First-principles data

Na2SnCl4F2 [C2/m] by DFT (PBEsol) => ε_s 6.9
CaLa2Se4 [Fd-3m] by r2SCAN meta-GGA => ε_s 12.3
trigonal HfSi4C5 [P3m1, #156] by r²SCAN+D3(BJ) => ε_s 12.8
orthorhombic HfO2 [Pmn21, #31], +3.38% shear deformation between [100] and [010] by r2SCAN meta-GGA => ε_s 20.6 [lab value: unstrained HfO2 (phase not stated): static permittivity = 21 (approximate value)]
tetragonal Rb2TaSCl5 [I4mm, #107] by DFT (PBEsol) => ε_s 8.1
tetragonal YSi2NbO8 [I-4m2, #119] by DFT (PBEsol) => ε_s 14.2
monoclinic SrHfV2O8 [C2/m, #12], +0.75% [001] uniaxial strain by r2SCAN meta-GGA => ε_s 14.8
rhombohedral BaCdS2O8 [R-3, #148] by r²SCAN+D4 => ε_s 7.9
orthorhombic CsCuSe [Cmcm, #63], -1.2% [100] uniaxial strain by r2SCAN meta-GGA => ε_s 6.9
tetragonal MgIn2Se4 [I-4, #82] by DFT (PBEsol) (remark: doubtful) => ε_s 10.2
rhombohedral Mg3CdSe4 [R-3m, #166] by r2SCAN meta-GGA => ε_s 20.9
tetragonal AlGa2PAs2 [I-4m2, #119], uniaxial ε_[100] = +3%, ε_⊥ = 0 by DFT (PBEsol) (remark: doubtful) => ε_s 13.8
tetragonal NaPtPS4 [I4/mcm, #140] by r²SCAN+D3(BJ)-ATM => ε_s 7.4
monoclinic RbHS [P21/m, #11] by r²SCAN+D4 => ε_s 5.7
rhombohedral InGa2AlP4 [R3m, #160] by DFT (PBEsol) (remark: doubtful) => ε_s 12.5
orthorhombic BaTiO3, +1.12% shear deformation between [100] and [001] by r2SCAN meta-GGA => ε_s 53.8 [lab value: unstrained BaTiO3 (orthorhombic perovskite, Amm2): static permittivity = 800 (213 to 268 K, approximate, below 100 MHz)]